compound & space group & system & theory & remark & result \\
\hline
Bi2PbSnO6 & R-3, rhombohedral & - & MACE-MPA-0 (machine-learned potential) & - & average volume per atom 17.1 Å3/atom \\
Ta2NbPAs2 & Pm, monoclinic & - & DFT (PBEsol) & - & average volume per atom 17.6 Å3/atom \\
Ga5SbSe9 & - & sheet & DFT (PBEsol) & doubtful & ionization potential (IP) 5.69 eV \\
In2GaAlS6 & P-6m2, hexagonal & at 2 GPa & DFT (PBE) & - & average volume per atom 20.9 Å3/atom \\
Co2AgCu & R3m, rhombohedral & - & DFT (PBEsol) & - & theoretical bandgap 0.00 eV \\
Ge3Si & R-3m, rhombohedral & (0001) in-plane biaxial strain of +2% & SevenNet-0 (machine-learned potential) & - & average volume per atom 23.2 Å3/atom \\
TiCoSi & P-62m, hexagonal & -4.5% (0001) biaxial strain, out-of-plane dimension fixed & PET-OMat-S (machine-learned potential) & - & strain energy per atom 74.32 meV atom⁻¹; average in-plane stress (tensile positive) -22.91 GPa \\
Ba2SrTi3O9 & Pmm2, orthorhombic & [010] axis strained uniaxially by -1% & DFT (r2SCAN) & - & strain energy per atom 0.944 meV atom⁻¹; longitudinal stress in uniaxial tension (+) or compression (−) -2.402 GPa \\